Compound; System; Theory; Remark; Equilibrium trap charge state with EF at Ev of a-Si₃N₄ [e]; q at EF = E_CBM of amorphous Si₃N₄ [e]
H_i point defect near the interface of a-Al₂O₃ on a-Si₃N₄; within amorphous Si₃N₄, 2.4 Å off interface 2, attached to 1 N in charge state q = +1, to 1 Si in charge state q = -1; HISS; "one site in one model; shallow levels aren't counted; its depth differs with its charge"; 1; -1